Simulation summary

B₃Ba₄N₆Na (Im3̄m, #229), C-on-N substitution (C_N), 1-in-12 replacement
functional: r²SCAN+D4
substitution energy E_sub: 3.98 eV

V-Al compound V₅Al₄ (I4/mmm, #139)
functional: PBEsol
calculated band-gap energy: 0.00 eV

Mo-Al compound Mo₃Al₈ (C2/m, #12), Cd-on-Al substitution (Cd_Al) (site 2 of 4), 1-in-24 replacement
functional: PBEsol
substitution energy E_sub: 1.36 eV

Cu3Au-type Pt₃Sn
functional: HSE06
mean density of states in a window of roughly ±0.4 eV centred on EF: 0.238 states/eV per atom

ZrCuAl (P-6m2)
functional: r2SCAN
lattice parameter a: 4.220 Å
unit cell dimension c: 6.557 Å
theoretical density: 5.971 g/cc
mean nearest-neighbour distance: 2.588 Å
minimum atomic pair distance r_min: 2.453 Å

Hf-Fe-Rh compound Hf₆Fe₅Rh (C2/m, #12), Co-on-Fe substitution (Co_Fe) (site 2 of 3), 1-in-10 replacement
functional: r2SCAN
mean density of states in a window of roughly ±0.4 eV centred on EF: 0.474 states/eV per atom
spin polarization near the Fermi level: 41.01 %
total spin moment per cell: 3.815 μ_B
largest local magnetic moment (spin contribution): 1.270 μ_B

ordered MoSe₁.₆Te₀.₄, neutral Te-site vacancy (V_Te) (site 2 of 2) in a sheet, 30-atom supercell, referenced to the pure elements
functional: LDA
remark: doubtful: it includes the strain energy of another functional's geometry
E_form: 2.61 eV

Pd-Ag-Zn compound Pd₅AgZn₄ (P4/mmm, #123)
functional: MACE-MPA-0 (machine-learned potential)
elastic constant C44: 73.49 GPa
isotropic Poisson ratio (VRH): 0.367
aggregate compressional wave velocity VP: 4.155 km/s
transverse acoustic velocity vT in polycrystalline form: 1.905 km/s
Debye temperature from elastic constants: 259.8 K